With DFT-r2SCAN, we obtain for the (110) facet of Sc₂CN (space group #123) (film thickness 4.6 Å) a surface formation energy of 1.36 J m⁻².
With PET-OMat-S (machine-learned potential), we obtain for the (101̄0) facet of PtNi (space group #166) (film thickness 3.8 Å) a surface formation energy of 1.94 J m⁻².
With SevenNet-l3i5 (machine-learned potential), we obtain for the (100) facet of Na₃HF₂ (space group #12) (film thickness 10.0 Å) a surface formation energy of 0.54 J m⁻².
Calculations on the (110) facet of B2 RhFe (film thickness 6.3 Å) with DFT-PBEsol yield a surface formation energy of 2.22 J m⁻².
Calculations on the (112̄0) facet of WC-type MoN (film thickness 7.2 Å) with DFT-PBEsol (remark: doubtful: it includes the strain energy of another functional's geometry) yield a surface formation energy of 2.29 J m⁻².
Calculations on the (001) facet of fcc Rh (film thickness 23.0 Å) with WC (remark: doubtful: it includes the strain energy of another functional's geometry) yield a surface formation energy of 2.79 J m⁻².
With non-SCC DFTB (tight binding), we obtain for the (0001) facet of alpha-quartz SiO₂ (space group #154) (film thickness 5.4 Å) a surface formation energy of 1.60 J m⁻². In experiments on SiO2 (quartz, P3121), the mean surface energy is 0.78 J/m² (powder).
With DFT-PBE, we obtain for the (100) facet of monoclinic AlGaO₃ (space group #12) (film thickness 17.5 Å) (remark: doubtful: it includes the strain energy of another functional's geometry) a surface formation energy of 0.58 J m⁻².
Calculations on the (100) facet of TiHfN (space group #31) (film thickness 4.7 Å) with DFT-PBEsol yield a surface formation energy of 2.65 J m⁻².
Calculations on the (111) facet of alpha-Fe (film thickness 8.9 Å) with DFT-PBEsol yield a surface formation energy of 3.23 J m⁻². Measurements on Fe (Im-3m) find a mean surface energy of 1.95 J/m².
Calculations on the (001) facet of MoSi (space group #198) (film thickness 7.3 Å) with DFT-r2SCAN (remark: doubtful: it includes the strain energy of another functional's geometry) yield a surface formation energy of 2.28 J m⁻².
Calculations on the (001) surface of TiGeSi (space group C2/c) (10.9 Å film) with DFT-r2SCAN yield a surface formation energy of 1.80 J m⁻².
Calculations on the (10-10) surface of MoAl5 (space group P6322) (4.2 Å film) with DFT-r2SCAN (remark: doubtful: it includes the strain energy of another functional's geometry) yield a surface formation energy of 2.01 J m⁻².
Calculations on the (112̄0) facet of ZnK₄As₂ (space group #166) (film thickness 5.7 Å) with PET-OMAD-S+D3(BJ) (machine-learned potential) yield a surface formation energy of 0.40 J m⁻².
Calculations on the (010) facet of ordered Ta₀.₅Nb₀.₅Sb (space group #44) (film thickness 3.7 Å) with DFT-PBEsol yield a surface formation energy of 1.49 J m⁻².
Calculations on the (001) facet of SnC (space group #225) (film thickness 4.7 Å) with DFT-PBE (remark: doubtful: it includes the strain energy of another functional's geometry) yield a surface formation energy of 0.61 J m⁻².
With DFT-PBEsol, we obtain for the (110) facet of BN (space group #216) (film thickness 3.8 Å) a surface formation energy of 3.45 J m⁻².
Calculations on the (100) surface of GeSnO4 (space group Cmmm) (13.1 Å film) with rigid-ion Morse (force field) yield a surface formation energy of 2.10 J m⁻².
With DFT-PBE, we obtain for the (010) facet of Sn₃HfO₈ (space group #65) (film thickness 6.9 Å) a surface formation energy of 0.90 J m⁻².
With DFT-PBEsol, we obtain for the (101) facet of NiMo (space group #123) (film thickness 8.6 Å) a surface formation energy of 2.57 J m⁻².
Calculations on the (11-20) surface of CoAuTl2Al2 (space group R-3m) (8.4 Å film) with DFT-PBE yield a surface formation energy of 0.82 J m⁻².
Calculations on the (001) facet of Mo₆W (space group #12) (film thickness 15.7 Å) with RPBE (remark: doubtful: it includes the strain energy of another functional's geometry) yield a surface formation energy of 3.05 J m⁻².
With DFT-PBEsol, we obtain for the (100) facet of Ni₅Pt (space group #12) (film thickness 6.1 Å) a surface formation energy of 2.48 J m⁻².
With DFT-PBEsol, we obtain for the (110) facet of CsCl-type MnV (film thickness 6.1 Å) (remark: doubtful: it includes the strain energy of another functional's geometry) a surface formation energy of 3.48 J m⁻².
Calculations on the (010) facet of CdCaS₂O₈ (space group #38) (film thickness 3.5 Å) with SevenNet-l3i5 (machine-learned potential) yield a surface formation energy of 0.31 J m⁻².
Calculations on the (111) facet of TeS₃ (space group #229) (film thickness 6.4 Å) with DFT-PBE yield a surface formation energy of 0.05 J m⁻².
Calculations on the (11-20) surface of TaWN2 (space group P-6m2) (4.3 Å film) with DFT-PBEsol yield a surface formation energy of 2.81 J m⁻².
Calculations on the (101̄0) facet of 2H-ZnS (film thickness 10.0 Å) with PET-OMAD-S (machine-learned potential) yield a surface formation energy of 0.46 J m⁻².
Calculations on the (100) facet of MgO (space group #136) (film thickness 5.6 Å) with r2SCAN+D4 (remark: doubtful: it includes the strain energy of another functional's geometry) yield a surface formation energy of 0.86 J m⁻². As measured, MgO (Fm-3m) has a surface energy of 1.15 J/m² (single crystal, (100) face, 298 K, in air, cleavage).
Calculations on the (010) facet of MnP-type PdSi (film thickness 6.9 Å) with DFT (LDA) (remark: doubtful: it includes the strain energy of another functional's geometry) yield a surface formation energy of 1.69 J m⁻².
With DFT-PBE, we obtain for the (110) facet of AuCo (space group #123) (film thickness 7.8 Å) a surface formation energy of 1.30 J m⁻².
Calculations on the (010) surface of NaLiAl2O4 (space group C2/m) (5.7 Å film) with DFT-PBE (remark: doubtful: it includes the strain energy of another functional's geometry) yield a surface formation energy of 1.44 J m⁻².